Compound	Case	Method	Remark	TS bond length of the reacting H–Cl pair [Å]	TS bond length of the reacting Zr–O pair [Å]	TS bond length of the reacting O–H pair [Å]	TS bond length of the reacting Zr–Cl pair [Å]
non-crystalline HfO2 with 6.7 surface OH groups per square nanometer	reaction O-H* + ZrCl4 → O-ZrCl3* + HCl at a full inhibitor layer of (dimethylamino)trimethylsilane (bound by SiMe3(NMe2) + H* → SiC3H9* + C2H7N; 2.5 per nm²), 1.19 nm² cell	r2SCAN+rVV10	one patch of a glass that a learned potential made	1.37	2.11	1.57	2.92